molybdenum dinitride in No. 194, under an applied pressure of 10 GPa; hybrid DFT (HSE06); calculated VBM–CBM gap 1.70 eV
Cu-Ag-Zn compound Cu2AgZn in No. 6; DFT (LDA); DOS within ~0.2 eV of EF 0.256 states/eV per atom
scandium indium aluminum nitride (ScIn2AlN4) in No. 38, under an applied pressure of 8 GPa; DFT-PBEsol; lowest zone-centre optic mode frequency (negative when imaginary) 76.80 cm⁻¹; Tr(κL)/3 at 300 K 50.61 W m⁻¹ K⁻¹; Tr(κL)/3 at 300 K with zero isotopic mass variance 50.92 W m⁻¹ K⁻¹
Nb-Co compound NbCo5 in No. 65; SCAN+rVV10; total magnetic moment per atom 1.10 μB/atom
Ti-Cu compound TiCu7 in No. 225; r2SCAN+rVV10; ΔHf 0.10 eV atom⁻¹
Pb5Se3Te2 in No. 71; PET-OMat-S (machine-learned potential); mean atomic volume 32.2 Å³/atom
Cd4Zn3S6Se in R3m, -0.5% biaxial strain in the (0001) plane; Stillinger-Weber (force field); strain energy Es 0.530 meV per atom; average in-plane stress (σxx + σyy)/2 (tensile > 0) -0.748 GPa
KLiMgTe2 in I-4m2; RS-DDH; calculated minimum vertical band gap 3.525 eV
tungsten pentafluoride in No. 15, +2.4% biaxial strain parallel to (001); r2SCAN+rVV10; longest center-to-vertex distance in the W coordination polyhedron 1.980 angstrom; strain along the (001) plane normal -0.340 %
strontium nickel copper phosphide (Sr2NiCuP2) in No. 187; PBEsol+DMFT; largest long-lived d-shell local moment in the paramagnetic state 0.142 Bohr magnetons; max. instantaneous d moment 0.954 Bohr magnetons; quasi-particle mass in units of the bare band mass 1.359
lithium hafnium iridium germanide (LiHfIrGe) in No. 216, sheared by +3% between the [001] and [110] axes; B3PW91; calculated minimum vertical band gap 2.458 eV
Sc-Ti-W-Zn compound Sc3Ti3W2Zn4 in No. 139; PET-OMat-S (machine-learned potential); mean atomic volume 17.4 Å³/atom
cesium silver gold iodide (Cs6Ag3AuI2) in No. 107; AM05; mean atomic volume 44.2 Å³/atom
lutetium sodium gallium sulfide (LuNa2GaS4) in No. 82; DFT (r2SCAN) (remark: doubtful); hole effective mass (harmonic mean over directions) 3.262 m₀
Zn2GaPN4 in No. 82, +3% biaxial strain parallel to (001); hybrid DFT (HSE06); calculated minimum vertical band gap 4.202 eV; strain energy Es 14.29 meV per atom; average in-plane stress (σxx + σyy)/2 (tensile > 0) 6.948 GPa
V-Cu-Ga compound V2CuGa in No. 47; hybrid DFT (HSE06); calculated VBM–CBM gap 0.00 eV